Q: What does r²SCAN give for Be2CuNi (space group Fm-3m)?
A: The root-mean-square Fermi speed ⟨v_F²⟩^(1/2) is 8.44 10⁵ m/s.

Task: estimate the PBE result for AgLiTe (space group P6_3mc).
Answer: V/N 26.1 Å³/atom

Q: What does r²SCAN give for Ag2InLu (space group Fm-3m)?
A: The V/N is 20.2 Å³/atom.

Q: What does r²SCAN+rVV10 give for Hg2O4S (space group C2)?
A: The E_f is -1.04 eV per atom.
As measured, Hg2O4S (P2/c) has a formation enthalpy of -741.7 kJ/mol (298 K).